Computed values

Task: estimate the r²SCAN+rVV10 result for triclinic C12H12CoN2O6V2 (space group #2).
Answer: second-order elastic constant C24 17.9 GPa, second-order elastic constant C25 -5.1 GPa, second-order elastic constant C26 -1.3 GPa, second-order elastic constant C34 27.7 GPa, second-order elastic constant C35 -11.0 GPa and second-order elastic constant C36 -4.4 GPa

Task: estimate the r²SCAN result for monoclinic Ca2Mg3Au2Ga intermetallic (space group #8).
Answer: second-order elastic constant C11 70.9 GPa, second-order elastic constant C12 45.0 GPa, second-order elastic constant C13 27.6 GPa, second-order elastic constant C22 69.5 GPa, second-order elastic constant C23 51.0 GPa and second-order elastic constant C33 75.0 GPa

Q: What does r²SCAN give for tetragonal Zr3AuIn2 intermetallic (space group #123)?
A: The second-order elastic constant C11 is 159 GPa, the second-order elastic constant C12 is 79.9 GPa, the second-order elastic constant C13 is 90.9 GPa, the second-order elastic constant C33 is 159 GPa, the second-order elastic constant C44 is 81.8 GPa and the second-order elastic constant C66 is 40.2 GPa.

Task: estimate the r²SCAN result for orthorhombic Pd6Ag5Bi intermetallic (space group #71).
Answer: second-order elastic constant C44 67.5 GPa, second-order elastic constant C55 39.4 GPa and second-order elastic constant C66 64.0 GPa

Q: What does r²SCAN give for monoclinic Hf3Ni3PdAs4 (hafnium nickel palladium arsenide) (space group #6)?
A: The second-order elastic constant C44 is 72.2 GPa, the second-order elastic constant C55 is 62.0 GPa, the second-order elastic constant C66 is 75.6 GPa, the second-order elastic constant C15 is 1.0 GPa, the second-order elastic constant C25 is -1.7 GPa and the second-order elastic constant C35 is -16.2 GPa.

Q: What does r²SCAN give for cubic EuB6 (europium boride) (space group #221)?
A: The second-order elastic constant C11 is 455 GPa, the second-order elastic constant C12 is 8.6 GPa and the second-order elastic constant C44 is 72.6 GPa.
In the lab, it shows a C11 of 415 GPa (single crystal, 200 K, ultrasonic), a C12 of 42 GPa (single crystal, 200 K, ultrasonic) and a C44 of 60 GPa (single crystal, 200 K, ultrasonic).

Q: What does r²SCAN give for orthorhombic Mg5CrRh6 intermetallic (space group #71)?
A: The second-order elastic constant C11 is 240 GPa, the second-order elastic constant C12 is 103 GPa, the second-order elastic constant C13 is 72.5 GPa, the second-order elastic constant C22 is 210 GPa, the second-order elastic constant C23 is 98.6 GPa and the second-order elastic constant C33 is 243 GPa.

Q: What does r²SCAN give for tetragonal Hf2RuSi2 (hafnium ruthenium silicide) (space group #127)?
A: The second-order elastic constant C11 is 290 GPa, the second-order elastic constant C12 is 186 GPa, the second-order elastic constant C13 is 120 GPa, the second-order elastic constant C33 is 283 GPa, the second-order elastic constant C44 is 125 GPa and the second-order elastic constant C66 is 131 GPa.

Q: What does r²SCAN give for Ni4Au2Sn7 (space group C2/m)?
A: The second-order elastic constant C11 is 155 GPa, the second-order elastic constant C12 is 80.2 GPa, the second-order elastic constant C13 is 71.1 GPa, the second-order elastic constant C22 is 156 GPa, the second-order elastic constant C23 is 66.4 GPa and the second-order elastic constant C33 is 188 GPa.

Q: What does r²SCAN+rVV10 give for MoTe2 (space group P-6m2) (remark: elastically unstable)?
A: The second-order elastic constant C11 is 116 GPa, the second-order elastic constant C12 is 27.7 GPa, the second-order elastic constant C13 is 5.2 GPa, the second-order elastic constant C33 is 31.4 GPa and the second-order elastic constant C44 is -7.1 GPa.

Q: What does r²SCAN+U give for trilayer nickelate La4Ni3O8?
A: The second-order elastic constant C11 is 270 GPa, the second-order elastic constant C12 is 137 GPa, the second-order elastic constant C13 is 64.5 GPa, the second-order elastic constant C33 is 228 GPa, the second-order elastic constant C44 is 32.8 GPa and the second-order elastic constant C66 is 109 GPa.

Task: estimate the r²SCAN+U result for monoclinic Ba2Fe2O5 (barium iron oxide) (space group #15).
Answer: second-order elastic constant C11 132 GPa, second-order elastic constant C12 64.3 GPa, second-order elastic constant C13 70.0 GPa, second-order elastic constant C22 104 GPa, second-order elastic constant C23 44.6 GPa and second-order elastic constant C33 128 GPa

Task: estimate the r²SCAN result for monoclinic Ca2NbN3 (calcium niobium nitride) (space group #15).
Answer: second-order elastic constant C46 -27.8 GPa

Q: What does r²SCAN give for Sr3IrN3 (space group P63/m)?
A: The second-order elastic constant C11 is 122 GPa, the second-order elastic constant C12 is 48.2 GPa, the second-order elastic constant C13 is 42.2 GPa, the second-order elastic constant C33 is 155 GPa and the second-order elastic constant C44 is 38.0 GPa.

Task: estimate the r²SCAN result for hexagonal Ni2TiGa intermetallic (space group #194).
Answer: second-order elastic constant C11 301 GPa, second-order elastic constant C12 129 GPa, second-order elastic constant C13 109 GPa, second-order elastic constant C33 291 GPa and second-order elastic constant C44 43.9 GPa

Task: estimate the r²SCAN result for orthorhombic Ag2SiO3 (space group #19).
Answer: second-order elastic constant C44 26.3 GPa, second-order elastic constant C55 24.1 GPa and second-order elastic constant C66 22.3 GPa